First-principles data

At the RPBE on rescaled PBEsol geometries level, the cobalt (30-34) surface in P63/mmc, No. 194 (unreconstructed, terrace ending in a close pair of planes, vicinal to (10-11), lowest-energy edge termination in PBEsol, whose least coordinated atom is Co with 7 neighbours) (remark: not checked against measurements) shows a vacuum work function of 4.47 eV. Experimentally, Co (phase not stated) has a work function of 5 eV (clean surface in vacuum). According to RPBE on rescaled PBEsol geometries, the (332) surface of TiN in Fm-3m (unreconstructed, vicinal to Ti-ended (111), lowest-energy edge termination in PBEsol at midway chemical potentials, whose least coordinated atom is Ti with 3 neighbours, with 0.67 more N atoms per period than the crystal and its terraces would have) (remark: not checked against measurements) has a vacuum work function of 4.14 eV. Measurements on TiN (Fm-3m) find a work function of 4.5 eV.